Computed values

## potassium iododichloride [R-3m, #166], point defect Te_I, 1 out of 7
SevenNet-0 (machine-learned potential) results
substitution energy E_sub: 0.5 eV

## AgCuAl3 [I4mm], (110) surface, 5.9 Å film
mBEEF results
calculated band gap: 0.0 eV

## Mg5In [R32, #155], (10-10)-oriented surface, 7.9 Å thick film
PET-OMat-S (machine-learned potential) results
surface energy σ: 0.6 J/m²

## RhPd4Zn5 [P4/mmm], Al substituting for Zn (site 1 of 3), 1 in 20
GGA-PBEsol results
density of electronic states g(E) within roughly 0.4 eV on either side of the Fermi level: 0.290 states/eV per atom

## VPt4Pd2 [C2/m, #12], (110)-oriented surface, 10.5 Å thick film
optPBE-vdW results
density of electronic states g(E) within roughly 0.2 eV on either side of the Fermi level: 0.904 states/eV per atom

## Ta2NbRu3 [P4/mmm]
PET-MAD-S 1.6 (machine-learned potential) results
lowest optical phonon frequency at Γ (imaginary shown as negative): 52.87 1/cm

## Pt4GaSn [P4/mmm, #123], point defect Cd_Ga, 1 out of 4
r2SCAN meta-GGA results
density of electronic states g(E) within roughly 0.4 eV on either side of the Fermi level: 0.342 states/eV per atom

## Fe2CoGaC [P2/m, #10], point defect B_C, 1 out of 6
HSE06 hybrid DFT results
substitution energy E_sub: -0.2 eV

## La2Fe2CoPtB4 [C222, #21]
r2SCAN meta-GGA results
atomic volume: 14 Å^3/atom

## AlSeAt [C2/m, #12], point defect Br_Se, 1 out of 12
mTASK results
calculated widest gap in the density of states around EF: 2.496 eV
calculated energy of the lowest unoccupied state relative to the highest occupied state: 0.000 eV

## Fe2Ge [I4/mmm, #139], (100)-oriented surface, 7.6 Å thick film
r2SCAN+rVV10 results
density of electronic states g(E) within roughly 0.2 eV on either side of the Fermi level: 0.526 states/eV per atom
DOS spin polarization near EF: -27.38 %
maximum local spin moment: 2.923 μB

## In2Al2PAs3 [P3m1]
HSE06 hybrid DFT results
calculated lowest direct bandgap: 1.374 eV